First-principles data

Formula  Symmetry  Theory  Result
ZrAg₃  P4/nmm  r²SCAN  density 9.174 g/cc; average distance from each atom to its closest neighbor 2.919 Å; a 3.020 Å; c 16.46 Å; avg. NN distance at the Zr site (12 neighbors) 3.078 Å
Cd₃Zn₃Se₅Te  P3m1  r²SCAN  atomic volume 27 A^3/atom
Ba₂GaAgO₄  P4/mmm  PBEsol  softest optical mode frequency at q = 0 (negative if unstable) 87.15 cm-1; ⟨ε∞⟩ 5.378; static refractive index n(0) averaged over directions 2.319
CsNa2As  R-3m  MACE-MPA-0 (machine-learned potential)  atomic volume 35 A^3/atom